DFT results

Calculations on the (11-20) surface of KTlBr2 [P-3m1] (4.5 Å film) with DFT-PBEsol yield a mean nearest-neighbour distance of 3.074 Å, a slab thickness d between the centres of the outermost atoms of 2.137 Å and a minimum atomic pair distance r<sub>min</sub> of 3.053 Å.